First-principles data

Formula & Space group & Functional & Result \\
\hline
tetragonal FeLiP & P4/nmm, No. 129 & r²SCAN & Fe 3d electron count per atom (filled states) 6.8; iron 3d band centre (filled states only, Fermi level at zero) -2.80 eV; P 3p electron count per atom (filled states) 4.2; phosphorus 3p band centre (filled states only, Fermi level at zero) -3.91 eV \\
Y2HfIr4Ge3 & P-4m2 & r²SCAN & Y 4d electron count per atom (filled states) 2.0; yttrium 4d band centre (filled states only, Fermi level at zero) -2.83 eV; Hf 5d electron count per atom (filled states) 3.0; hafnium 5d band centre (filled states only, Fermi level at zero) -3.08 eV; Ir 5d electron count per atom (filled states) 8.1; iridium 5d band centre (filled states only, Fermi level at zero) -3.14 eV \\
orthorhombic GaSrBaGe & Amm2, No. 38 & r²SCAN & Ba 5p electron count per atom (filled states) 6.0; barium 5p band centre (filled states only, Fermi level at zero) -13.77 eV; Ga 4s electron count per atom (filled states) 1.5; gallium 4s band centre (filled states only, Fermi level at zero) -5.69 eV; Ga 4p electron count per atom (filled states) 2.8; gallium 4p band centre (filled states only, Fermi level at zero) -1.52 eV \\
hexagonal AlPdHf & P-62m, No. 189 & r²SCAN & Hf 5d electron count per atom (filled states) 2.9; hafnium 5d band centre (filled states only, Fermi level at zero) -2.67 eV; Pd 4d electron count per atom (filled states) 9.2; palladium 4d band centre (filled states only, Fermi level at zero) -4.39 eV; Al 3p electron count per atom (filled states) 2.4; aluminum 3p band centre (filled states only, Fermi level at zero) -3.12 eV \\